Calculated properties

At the HSE06-D3(BJ)//r2SCAN+rVV10 level, the ligand transfer F* + SiCl(CH3)3 → Cl* + SiF(CH3)3, which hands Cl to a top Si atom (originally bonded to 3 O and 1 F) on amorphous SiO2 with 4.1 F per nm² (1.45 nm² cell) (remark: not checked against measurements; one patch of a glass that a learned potential made; the surface is metastable, as it has a lower form) shows an adsorption energy before reaction (negative if bound) of -0.49 eV, a reaction energy (from the separated reactants to the separated products) of 0.17 eV, a reaction energy (from the separated reactants to the adsorbed products, before desorption) of -0.06 eV and a desorption energy of the gaseous product of 0.23 eV. At the HSE06-D3(BJ)//r2SCAN+rVV10 with a CCSD(T) cluster correction level, the etch step H2O2(g) → H2O (near the surface, with no covalent bond to it) + O (on the site's own Si and its neighbour H), with the surface's Si-H (the named bond) parted (the first reaction of H2O2 near the Si-H end group's bond of (*Si)(*SiH)2SiH) on (110) surface of silicon with every outermost atom terminated by a single hydrogen atom (1.25 nm² supercell) (remark: not checked against measurements) shows an adsorption energy before reaction (negative if bound) of -0.17 eV and a reaction energy (from the separated reactants to the product) of -4.51 eV.